DFT results

At the GGA-PBEsol level, a neutral O self-interstitial (O_i) in hexagonal O1 Zr3 (P6_322) (Zr-rich environment, 24 atoms per supercell) shows a defect formation energy of 0.34 eV.
At the r²SCAN level, a neutral O vacancy defect (Vac_O) (site 2 of 8) in monoclinic ordered Mg0.5Cd0.25Zn0.25O (Cm) (pure-element reservoirs, 32-atom supercell) shows a defect formation energy of 4.46 eV.
At the GGA-PBE level, neutral N at an interstitial site (N_i) in triclinic Al7 Ni1 (P-1) (Ni-rich environment, 32 atoms per supercell) (remark: doubtful: it includes the strain energy of another functional's geometry) shows a defect formation energy of -0.72 eV.
At the PET-OMat-S (machine-learned potential) level, a neutral In vacancy in HgAlInS2Se2 (C2) (35-atom cell, from the pure elements) shows a defect formation energy of 3.22 eV.
At the GGA-PBEsol level, neutral Li at an interstitial site (Li_i) in hexagonal C2 Si1 Ta1 (P6_3mc) (pure-element reservoirs, 32-atom supercell) (remark: doubtful: it includes the strain energy of another functional's geometry) shows a defect formation energy of 0.24 eV.
At the GGA-PBEsol level, a neutral S vacancy in lautite (CuAsS) (Pnma) (24-atom cell, from the pure elements) shows a defect formation energy of 2.04 eV.
According to GGA-PBE, a neutral Ir vacancy defect (Vac_Ir) in orthorhombic Al1 Cu1 Ir1 (Pmmm) (pure-element reservoirs, 24-atom supercell) (remark: doubtful: it includes the strain energy of another functional's geometry) has a defect formation energy of 1.90 eV.
At the r²SCAN level, a neutral Ga-on-In antisite (site 1 of 2) in InGaAl2N4 (Cm) (32-atom cell, from the pure elements) (remark: doubtful: it includes the strain energy of another functional's geometry) shows a defect formation energy of -1.38 eV.
At the MACE-MPA-0 (machine-learned potential) level, a neutral Sn vacancy defect (Vac_Sn) in alpha-stannous oxide (P4/nmm) (O-rich environment, 32 atoms per supercell) (remark: doubtful: it includes the strain energy of another functional's geometry) shows a defect formation energy of -1.24 eV.
At the PBE+D3(BJ) level, a neutral Si-on-Ge antisite (3-fold site) in SnSi5C4Ge2 (P3m1) (36-atom cell, from the pure elements) (remark: doubtful: it includes the strain energy of another functional's geometry) shows a defect formation energy of -0.35 eV.
According to GGA-PBE, a neutral B self-interstitial (B_i) in monoclinic tungsten monoboride (C2/c) (B-rich environment, 32 atoms per supercell) (remark: doubtful: it includes the strain energy of another functional's geometry) has a defect formation energy of 5.09 eV.
According to GGA-PBEsol, a neutral S vacancy in Zr2CS MAX phase (P63/mmc) (32-atom cell, from the pure elements) has a defect formation energy of 4.33 eV.
At the GGA-PBEsol level, a neutral Y-on-Nb antisite in YNbB4 (Pmmm) (24-atom cell, from the pure elements) shows a defect formation energy of 0.89 eV.
At the LDA level, a neutral Sb-on-Te antisite defect (Sb_Te) in rhombohedral Bi1 Sb1 Se2 Te1 (R3m) (pure-element reservoirs, 35-atom supercell) (remark: doubtful: it includes the strain energy of another functional's geometry) shows a defect formation energy of 1.10 eV.
At the GGA-PBEsol level, a neutral O self-interstitial (O_i) in tetragonal barium aluminum tantalate (P4/mmm) (pure-element reservoirs, 30-atom supercell) (remark: doubtful: it includes the strain energy of another functional's geometry) shows a defect formation energy of 1.70 eV.
At the GGA-PBE level, a neutral O vacancy defect (Vac_O) (site 1 of 3) in orthorhombic ordered Zr0.25Ti0.75O2 (C222) (pure-element reservoirs, 36-atom supercell) shows a defect formation energy of 4.53 eV.